Calculated properties

## NaSmS2 (space group #166)
r²SCAN+rVV10 results
volumetric mass density: 4.23 g/cc
energy above the convex hull of competing phases: -96 meV atom⁻¹